YAlO3(001)/IrO2(100) interface by r2SCAN+rVV10 (remark: this method missed its lab check) → out-of-plane electronic dielectric constant of the film 3.94
LaSr on amorphous HfO2 by r2SCAN with HSE06 band edges (remark: a learned potential made the glass; doubtful) → E_F − E_v at the interface 4.64 eV